First-principles data

Formula & Symmetry & Method & Compression modulus [GPa] \\
\hline
Pd8InBi2 & Immm & r2SCAN meta-GGA & 137 \\
CaRh2Zn2B & P4/mmm & r2SCAN meta-GGA & 124 \\
EuK2GeSe5 & P2_1/c & r2SCAN+rVV10 & 28 \\
SrPt2GeSi & P4/nmm & r2SCAN meta-GGA & 112 \\